DFT results

Within DFT-PBE, an orthorhombic W3Mo2(010) slab [Fmmm, no. 69] (9.0 Å film) is found to have a DOS within ~0.2 eV of EF of 0.856 states/eV per atom. orthorhombic Ni2InSb [Pmn21, no. 31] was studied in AM05, where its DOS within ~0.2 eV of EF equals 0.384 states/eV per atom. a tetragonal TaZrN(100) slab [P4/nmm, no. 129] (7.7 Å film) was studied in DFT-PBEsol, where its DOS within ~0.2 eV of EF equals 0.838 states/eV per atom. Within r2SCAN+rVV10, rhombohedral TiBr3 [R-3, no. 148] (remark: doubtful: the run may have ended in a false, metastable or unconverged electronic or spin state) is found to have a DOS within ~0.2 eV of EF of 0.716 states/eV per atom and a DOS spin polarization near EF of 100 %.